Fe3CoMn2 [C2/m], biaxial ε∥ = +0.8%, (001) plane by HSE06 -> calculated band gap 0.00 eV
CrSnO2 [P63/mmc], parallel spin alignment by r2SCAN -> highest spin magnetic moment among all atomic sites 2.757 μB
Ga5Al3As8 [Amm2] by PET-OMAD-S (machine-learned potential) -> formation energy per atom -0.35 eV atom⁻¹
Au5GaP [P4/mmm] by HSE06 -> calculated band gap 0.00 eV